L11 PdAg (R-3m); r2SCAN; DOS within ~0.2 eV of EF: 0.448 states/eV per atom; average electron speed at the Fermi level: 6.805 10⁵ m/s; polarization-averaged intraband plasma energy: 6.433 eV; Drude ħω_p (ab-plane component): 6.601 eV; intraband plasma energy for polarisation parallel to the c axis: 6.084 eV; orientation-averaged ρλ product: 9.499 10⁻¹⁶ Ω m²
cubic Rb2KRhF6 (Fm-3m); HSE06; calculated bandgap: 4.73 eV